Computed values

triclinic C4H6Cl10Ge4 (space group P-1, triclinic) was studied in rVV10, where its incompressibility equals 12 GPa.

rhombohedral C3PTa4 (space group R-3m, rhombohedral) was studied in PET-OMat-S (machine-learned potential), where its incompressibility equals 256 GPa.